Simulation summary

chalcopyrite CuInSe2 (space group I-42d), S substituting for Se, 1 in 16
functional: AM05
remark: doubtful: it includes the strain energy of another functional's geometry
energy of substitution: -0.1 eV